Crystal  Symmetry  Case  Functional  Remark  Result
β-Si3N4  P63/m  Al on Si's site next to Si on N's site, on the N site with 3 Si neighbours at a mean 1.73 Å, net spin 1 μB at charge +3 and 0 μB at charge +2, in a metastable form at charge +2  DFT-HSE06  one charge is never the lowest (negative U)  mass-weighted displacement ΔQ between charge states +3 and +2 1.95 amu^½ Å; max. atomic displacement, +3/+2 0.26 Å
alpha-quartz silica  P3221, trigonal  Zr(Si)-V(Si) complex, net magnetization 0 μB (q = -2), 1 μB (q = -3), metastable geometry for q = -2  HISS  it has rearranged away from the named sites; the same atoms are lower as another defect; one charge is never the lowest (negative U); an unsure charge correction  mass-weighted displacement ΔQ between charge states -2 and -3 10.24 amu^½ Å; max. atomic displacement, -2/-3 1.05 Å
interstitial H near the interface of SiO2 on the polar faces of 4H-SiC (model 3)  -  1.7 Å into the 4H-SiC from interface 1, the Si face, (0001), of 4H-SiC against SiO2, bonded to 1 C at charge +1, bonded to 3 Si at charge -1  DFT-HSE06  one site in one model; this method missed its lab check; includes rebonding  mass-weighted displacement ΔQ between charge states +1 and -1 5.1 amu^½ Å
tetragonal germanium dioxide  -  Co(Ge), net magnetization 2 μB (q = -1), 3 μB (q = -2), metastable geometry for q = -1  DFT-HSE06  a lower electronic state was found  mass-weighted displacement ΔQ between charge states -1 and -2 1.24 amu^½ Å; max. atomic displacement, -1/-2 0.12 Å
interstitial Ga near the interface of amorphous SiO2 on amorphous InGaZnO4 (model 2)  -  2.3 Å into the amorphous SiO2 from interface 2, bonded to 4 O at charge +3, bonded to 1 O at charge +1  DFT-HSE06  one site in one model; not converged with the cell's size; its depth differs with its charge; this method missed its lab check; includes rebonding  mass-weighted displacement ΔQ between charge states +3 and +1 33.9 amu^½ Å
HZO  Pc, monoclinic  Al(Zr)-H(i) complex, total spin moment of 0 μB in the 0 charge state and 1 μB in the -1 charge state  DFT-r2SCAN  one charge is never the lowest (negative U); one charge would lose its carrier to a band  mass-weighted displacement ΔQ between charge states 0 and -1 2.16 amu^½ Å; max. atomic displacement, 0/-1 0.19 Å
gallium nitride  -  Sc(Ga)-N(i) complex, total spin moment of 2 μB in the +1 charge state and 1 μB in the 0 charge state  DFT-r2SCAN  -  mass-weighted displacement ΔQ between charge states +1 and 0 2.40 amu^½ Å; max. atomic displacement, +1/0 0.23 Å
silicon  -  F(i)-O(i) complex, net magnetization 1 μB (q = 0), 0 μB (q = -1), metastable geometry for q = -1  DFT-HSE06  one charge is never the lowest (negative U); one charge would lose its carrier to a band  mass-weighted displacement ΔQ between charge states 0 and -1 1.61 amu^½ Å; max. atomic displacement, 0/-1 0.28 Å
4H-silicon carbide  -  Sc dopant on a Si site complexed with a vanadium dopant on a Si site, Si_k–Si_k site pair, M(q = -1) = 1 μ_B, M(q = -2) = 2 μ_B  HISS  the pair isn't bound at some charges  mass-weighted displacement ΔQ between charge states -1 and -2 0.75 amu^½ Å; max. atomic displacement, -1/-2 0.12 Å
ZnTe  F-43m  Sb on Zn's site, net spin 0 μB at charge +1 and 1 μB at charge 0  HISS  -  mass-weighted displacement ΔQ between charge states +1 and 0 10.29 amu^½ Å; max. atomic displacement, +1/0 0.78 Å
zinc selenide  -  As(Se), total spin moment of 0 μB in the +1 charge state and 1 μB in the 0 charge state  HISS  -  mass-weighted displacement ΔQ between charge states +1 and 0 12.78 amu^½ Å; max. atomic displacement, +1/0 0.80 Å
bixbyite indium oxide  -  H(i)-O(i) complex, net magnetization 1 μB (q = +2), 0 μB (q = +1), metastable geometry for q = +2  DFT-r2SCAN  the pair isn't bound at some charges; one charge would lose its carrier to a band  mass-weighted displacement ΔQ between charge states +2 and +1 2.69 amu^½ Å; max. atomic displacement, +2/+1 0.42 Å
magnesium oxide  -  Hg(Mg), total spin moment of 1 μB in the +1 charge state and 0 μB in the 0 charge state  HISS  -  mass-weighted displacement ΔQ between charge states +1 and 0 1.35 amu^½ Å; max. atomic displacement, +1/0 0.12 Å
monoclinic hafnium oxide  P21/c, monoclinic  N(O)-V(O) complex, first O site 4-coordinate by Hf, mean 2.20 Å, second O site 4-coordinate by Hf, mean 2.20 Å, spin-only moments 0 μB (charge -1) and 1 μB (charge -2), charge -2 in a higher-lying local minimum  HISS  the pair isn't bound at some charges  mass-weighted displacement ΔQ between charge states -1 and -2 2.27 amu^½ Å; max. atomic displacement, -1/-2 0.11 Å